First-principles data

Formula; Symmetry; Case; Functional; Remark; Result
RhNi4; I4/m; (110) surface, 11.9 Å film; hybrid DFT (HSE06); doubtful: the cells may be in different spin or electronic states, so their differences needn't come from the stated change; magnetic moment 0.94 Bohr magnetons per atom
tetragonal Zr2CuAs4; P-4m2; Sn incorporated on the As sublattice (site 1 of 3), site fraction 1/16; DFT (PBEsol); -; density of states within about 0.4 eV of the Fermi energy 0.268 states/eV per atom